## Cs₂MoS₄ [Pnma]
r2SCAN+rVV10 results
distance to the next valence band: 0.00 eV